Computed values

r²SCAN+rVV10//rev-vdW-DF2 predicts that the step in which adsorbed Al(CH3)2Cl and adsorbed RuF5 react to give adsorbed Al(CH3)2ClF and adsorbed RuF4 on Al/Ru-terminated RuAl(110) (remark: this method puts whole depositions too far uphill; an adsorbate has partly split; the energy of spin polarization is rev-vdW-DF2's; the slab's lower magnetic state isn't used) has a reaction energy (each species adsorbed separately) of -1.20 eV.